First-principles data

Within PBEsol + Landauer transport, interstitial O at the asymmetric 52.2° grain boundary (3 -4 0)/(2 -11 10) (Σ75) in fcc Cu (site ranked 2 of 96 from the most stable by a learned potential, 1.04 solute atoms per nm²) (remark: the same calculation in r2SCAN missed its lab check on pure metals' clean boundaries) is found to have a solute contribution to the specific grain boundary resistance of 0.107 fΩ m², a specific resistance of 0.302 fΩ m², a mean reflection coefficient for electrons of 26.1 % and a Landauer conductance divided by cross-sectional area of 0.8638 ×10¹⁵ S/m².
Within r²SCAN on HSE06 geometries, Y on Hf's site next to a vacancy of O in monoclinic HfO2 (P21/c) (charge 0, spin 1/2, on the O site with 3 Hf at a mean 2.08 Å, about C1 symmetry, nucleus: O with 2 Hf at 2.02 to 2.04 Å and 1 Y at 2.23 Å, 3.68 Å from the atom with the most spin) is found to have an electric quadrupole interaction constant eQV_zz/h of O-17 of 1.40 MHz and a spin density integrated over the atom's Voronoi cell of 0.029 electrons.
the gas-phase reaction SiH3OCH3 → SiH3O + CH3 was studied in a collision-limit estimate on ωB97M(2)//PBE0-D3(BJ) with Lindemann falloff (remark: not checked against measurements), where its log10 of the upper limit to the rate constant in s⁻¹ at 300 °C in 100 Pa of N2 equals -17.9.
Within r²SCAN on r²SCAN+rVV10 geometries, a surface Ir atom (bonded to 9 Ir, and to Br of the adsorbate; 1.2 Å below the adsorbate-free surface's top heavy atom) beside intact adsorbed Br2 on (2×2) phase of fcc-site O on Ir(111) at 1/4 ML coverage (adsorbed at a surface density of 0.98 × 10¹⁴ per cm²) (remark: at best metastable, as a reacted form is lower) is found to have a Q_Bader of Ir (ground state) of 0.01 e and a q_Bader(Ir) with the core hole (hole charge included) of -0.15 e.
Within PBE0-D3(BJ)//ωB97X-D3(BJ), gaseous RuF(CO)⁺ (triplet, cation of: carbonylfluororuthenium) (remark: the singlet is spin-contaminated, so the true gap is probably about twice this; a ground state's spin is unsure) is found to have an electronic energy of the singlet state with respect to the triplet state of 0.37 eV.
An O atom (neighbours Ga at 1.85 Å (which has 4 O), In at 2.17 Å (5 O), In at 2.23 Å (6 O), In at 2.56 Å (6 O); 2.81 Å from the defect) at interstitial H (charge -1; as H on metal; nearest metals In at 1.9 Å, In at 2.0 Å, Ga at 2.8 Å, Ga at 3.2 Å and In at 3.4 Å) in amorphous InGaO_x (In/Ga = 3/1) was studied in HSE06 on r²SCAN geometries (remark: such values missed their lab check; a learned potential made the glass; usually not the lowest form at this charge), where its ¹⁷O quadrupolar coupling constant C_Q equals -3.09 MHz and its EFG asymmetry parameter η equals 0.32.
An O atom (bonded to 2 In, 1 Ga and 1 Zn; to 1 In, 1 Ga and 1 Zn without the defect; 2.58 Å from the defect) at an O vacancy holding one H (charge -1; as H on metal; the missing O was bonded to 1 In and 2 Ga; nearest metals Ga at 1.9 Å, In at 2.0 Å, Ga at 2.7 Å, Zn at 3.1 Å and Zn at 3.3 Å) in amorphous InGaZnO_x (In/Ga/Zn molar ratio 2/1/1) was studied in HSE06 on r²SCAN geometries (remark: such values missed their lab check; a learned potential made the glass; it may ionize in a larger cell; metals trap two of the electrons, and in HSE06 such forms are almost never as stable as charge +1), where its ¹⁷O quadrupolar coupling constant C_Q equals 2.51 MHz.
the reaction Mo((CH3)3CN)2Cl2* + Si* → Mo((CH3)3CN)2Cl* + SiCl* on Mo(110) was studied in optB88-vdW//rev-vdW-DF2 (remark: this method puts whole depositions too far uphill), where its ΔEr (each adsorbed species calculated separately) equals 0.75 eV.
Within RPBE ΔSCF on r²SCAN+rVV10 geometries, a surface Al atom (bonded to 6 Ru and 2 Al, and to F of the adsorbate; 0.2 Å above the adsorbate-free surface's top heavy atom; one of 2 alike) beside intact adsorbed SiF4 on bare RuAl(110) surface (adsorbed at a surface density of 1.00 × 10¹⁴ per cm²) (remark: its lab check passed, but had no case like this; partly dissociated, with a bond stretched by over 18%; its calibration, in a metal, may not carry over; at best metastable, as a reacted form is lower) is found to have a BE(Al 2p3/2) relative to the Fermi edge with single-line experimental calibration of 72.44 eV.
Within ωB97M-V//r²SCAN+rVV10, the reaction La* + 3 F* + 2 CH4(g) → La vacancy + LaF(CH3)2(g) + 2 HF(g) at a top La atom (originally bonded to 9 F) on (0001) LaF3 surface (simulation cell with a 1.33 nm² cross-section parallel to the surface) (remark: r2SCAN+rVV10 missed its lab check on which materials etch) is found to have an energy change of the overall reaction per etched atom of 12.19 eV.
the gas-phase dissociative ionization e⁻ + InEt2Cl → InEtCl + C2H5⁺ + 2 e⁻ was studied in CCSD(T)//ωB97X-D3(BJ) (remark: not checked against measurements), where its 0 K thermochemical threshold energy equals 10.52 eV.
a free-standing (001) film of 3 cation layers cut from α-PbO2-type (Pbcn) TiO2 (indexed on a 4.5 × 5.5 × 4.9 Å cell, bare) was studied in r²SCAN+rVV10 (remark: not checked against measurements; the k-mesh can miss a band edge), where its electron affinity from the bulk CBM, averaged over both surfaces equals 4.45 eV.